Fe2Ni in #62; r²SCAN with spin–orbit coupling; magnetic anisotropy constant: 0.38 MJ/m³; magnetic anisotropy energy: 0.027 meV per magnetic atom; magnetic anisotropy field: 0.44 T; magnetic hardness parameter: 0.32; bound on the energy product: 599 kJ/m³
Ba8In2Bi in C2/m; r2SCAN meta-GGA; quadrupole coupling size (Bi): 135 MHz; highest NQR line (Bi): 22.5 MHz
a-Sr20Ti20O60, O vacancy; HSE06 hybrid DFT (remark: this method missed its lab check; a learned potential made the glass; only 2 of 6 sites gave a value); standard deviation over sites of the vertical level above valence band (charge -1 to 0): 0.09 eV
LaAuBi in R-3m, 197Au Mössbauer spectrum; r²SCAN+rVV10; quadrupole splitting (Au): -0.23 mm/s; field gradient Vzz (Au): -2.15 ×10²¹ V/m²; field gradient's asymmetry (Au): 0.00
Ba8Au3Si43 in #155, 197Au Mössbauer spectrum; r2SCAN meta-GGA; quadrupole splitting (Au): 0.24 mm/s; field gradient Vzz (Au): 2.29 ×10²¹ V/m²; field gradient's asymmetry (Au): 0.16
HfTi3Mn4 in P4/mmm; r²SCAN with spin–orbit coupling; orbital moments (spins along c, Hf): -0.050 μB; orbital moments (spins along c, Mn): -0.015 μB; orbital moments (spins along a, Hf): -0.043 μB; orbital moments (spins along a, Mn): -0.005 μB
amorphous Ba0.8Ta0.2O1.3 on GaN; r²SCAN with hybrid band edges (remark: a learned potential made the glass; this method missed its lab check); hole barrier: 0.094 eV
CsMnSbCl6 in #149; r²SCAN with spin–orbit coupling; orbital moments (spins along c, Mn): 0.005 μB; orbital moments (spins along [1 −1 0], Mn): 0.005 μB
Mg2Pt2Ga in #15; r2SCAN meta-GGA; field gradient Vzz (Pt): -36.3 ×10²¹ V/m²; field gradient's asymmetry (Pt): 0.50
Na2MnOsO6 in #87; r²SCAN+U; field gradient Vzz (Mn): -1.69 ×10²¹ V/m²
GaAlSbAs in #160, holes; HSE06 with spin–orbit coupling; Seebeck coefficient at 600 K (doping 1e+18 per cm³): -30 μV/K; Seebeck coefficient at 600 K (doping 1e+19 per cm³): 156 μV/K; Seebeck coefficient at 600 K (doping 1e+20 per cm³): 126 μV/K
La2AuZn2 in #12, 197Au Mössbauer spectrum; r2SCAN meta-GGA; quadrupole splitting (Au): 3.55 mm/s; field gradient Vzz (Au): 32.6 ×10²¹ V/m²; field gradient's asymmetry (Au): 0.39